Task: estimate the r2SCAN meta-GGA result for ScPd6Cu5 (Cmmm) (remark: metallic, and in good metals electrons carry most of the heat).
Answer: K/μ 3.43, longitudinal sound velocity 4.76 km/s, speed of sound (transverse waves) 2.18 km/s, average speed of sound 2.46 km/s, Debye temp. 305 K and lower limit of lattice thermal conductivity 0.88 W m-1 K-1

Task: estimate the r2SCAN+U result for Mg$_{30}$NiFeO$_{32}$ (P4/mmm).
Answer: energy separation to the next valence band of the same spin 1.55 eV and ΔE to VB top of opposite spin 0.93 eV

Task: estimate the r2SCAN meta-GGA result for CaAgGaF$_{6}$ (P$\bar{3}$1c).
Answer: K/μ 3.33, longitudinal sound velocity 4.03 km/s, speed of sound (transverse waves) 1.86 km/s, average speed of sound 2.10 km/s, Debye temp. 257 K and lower limit of lattice thermal conductivity 0.73 W m-1 K-1

Q: What does r2SCAN+rVV10 give for BaLaPt$_{2}$Sb$_{2}$ (P$\bar{3}$m1)?
A: The closest Pt–Sb contact distance is 2.64 Å, the closest La–Pt contact distance is 3.27 Å and the closest Ba–Sb contact distance is 3.53 Å.

Task: estimate the r2SCAN+rVV10 result for ScLi2RbSb2 (No. 164).
Answer: avg. Bader vol. (Rb) 31.7 Å^3, avg. Bader vol. (Li) 3.8 Å^3, avg. Bader vol. (Sc) 13.4 Å^3 and avg. Bader vol. (Sb) 53.6 Å^3

Task: estimate the r2SCAN+U result for Ca2ZrMoO6 (P21/c).
Answer: energy above the hull (EAH) 8 meV atom⁻¹ and density 4.84 g/cm³

Q: What does r2SCAN meta-GGA give for Pd$_{5}$Au$_{2}$Bi (I4/mmm)?
A: The real part of the relative permittivity at 633 nm is -9.0 and the imaginary part of the dielectric constant at a wavelength of 633 nm is 24.

Q: What does r2SCAN meta-GGA give for Zr$_{2}$Ir$_{2}$Ga (C2/c)?
A: The electronic density of states N(E$_{F}$) with SO coupling is 0.68 per eV per atom.

Q: What does r2SCAN+rVV10 give for Cs4PbSn3Cl12 (Im-3m)?
A: The avg. Bader vol. (Cs) is 42.4 Å^3, the avg. Bader vol. (Pb) is 22.6 Å^3, the avg. Bader vol. (Sn) is 20.7 Å^3 and the avg. Bader vol. (Cl) is 35.3 Å^3.

Task: estimate the r2SCAN+rVV10 result for TlMgAsI6 (P312).
Answer: iodine 5p occupation number per atom 5.3 and iodine 5p band centre (filled states only, valence band top at zero) -1.59 eV

Task: estimate the r2SCAN meta-GGA result for BaSiF (R-3m).
Answer: pressure derivative of the band gap -43.5 meV/GPa, calculated volume deformation potential of the band gap a$_{V}$ 2.43 eV, calculated dE_g^dir/d ln V -3.05 eV and bulk modulus under hydrostatic loading 55.9 GPa

Q: What does r2SCAN meta-GGA give for NaAlF$_{4}$ (P2$_{1}$/c)?
A: The enthalpy of formation is -3.60 eV per atom.

Q: What does r2SCAN meta-GGA give for Mn$_{4}$FeCo$_{10}$Si$_{5}$ (R$\bar{3}$m)?
A: The bulk modulus K is 236 GPa.

Q: What does r2SCAN meta-GGA give for CoNiZnAl (P4mm) (remark: metallic, and in good metals electrons carry most of the heat)?
A: The K/μ is 1.79, the longitudinal sound velocity is 6.07 km/s, the speed of sound (transverse waves) is 3.44 km/s, the average speed of sound is 3.82 km/s, the Debye temp. is 502 K and the lower limit of lattice thermal conductivity is 1.4 W m-1 K-1.

Q: What does r2SCAN meta-GGA give for LaNb$_{6}$Sn$_{6}$ (Immm)?
A: The mean Bader charge on lanthanum atoms is 1.37 e, the mean Bader charge on niobium atoms is 0.47 e and the mean Bader charge on tin atoms is -0.70 e.

Task: estimate the r2SCAN meta-GGA result for TaPt$_{6}$Cu (P4/mmm).
Answer: electronic density of states N(E$_{F}$) with SO coupling 0.76 per eV per atom and cohesion energy calculated with SO coupling 5.77 eV per atom